DFT results

Task: estimate the r2SCAN meta-GGA result for tetragonal Zn2AuIr in I4/mmm, No. 139.
Answer: E_f -0.21 eV per atom

Q: What does r²SCAN shifted to the HSE06 gap give for monoclinic NaGeSbO5 in C2/c, No. 15?
A: The threshold energy for direct absorption of 1 per micrometer is 4.71 eV, the computed absorption onset energy minus bandgap is 0.57 eV, the threshold energy for direct absorption of 10 per micrometer is 5.33 eV, the linear absorption coefficient (direct transitions, 589 nm) is 0.00 per μm and the theoretical maximum power conversion efficiency of a 0.5 μm thick solar cell from direct absorption is 0.0 %.

Task: estimate the r2SCAN meta-GGA result for cubic NbTaBa2O6 in Fm-3m, No. 225.
Answer: computed energy gap 0.00 eV

Q: What does r2SCAN meta-GGA give for Sc6Rh5Zn in Immm?
A: The scandium 3d density of states at the Fermi energy per eV per scandium atom is 0.43, the rhodium 4d density of states at the Fermi energy per eV per rhodium atom is 0.32 and the zinc 3d density of states at the Fermi energy per eV per zinc atom is 0.019.

Q: What does r²SCAN+rVV10 give for Tl2PdCl4 in P4/mmm?
A: The ab-plane effective electron mass is 0.68 m_e and the m_e* along c is 3.8 m_e.

Q: What does r2SCAN meta-GGA give for hexagonal Ti6Sb2P in P-62m, No. 189?
A: The computed energy gap is 0.00 eV.

Q: What does r2SCAN meta-GGA give for monoclinic Pt5Pd5Ti2 in C2/m, No. 12?
A: The perceptual lightness L* is 85, the colour parameter a* is 0.00, the yellowness (b*) is -1 and the C* is 1.

Q: What does r2SCAN meta-GGA give for tetragonal Al3Ru4Mo in P4/mmm, No. 123?
A: The shear modulus of elasticity is 125 GPa, the Young's modulus is 320 GPa, the Poisson ratio is 0.28, the ρ is 8.84 g/cm^3, the inverse volume compressibility is 245 GPa and the A_U is 0.03.